| Crystal | Symmetry | Case | Theory | Result |
|---|---|---|---|---|
| TaSn2Pt2Se10 | P-3m1 | +1.6% uniaxial strain along [1-100] | rVV10 | computed E$_g$ 0.00 eV |
| CuSbTe | Pmn2$_1$, No. 31 | - | r2SCAN+D3(BJ) | mean density of states in a window of roughly ±0.2 eV centred on E$_F$ 0.363 states/eV per atom |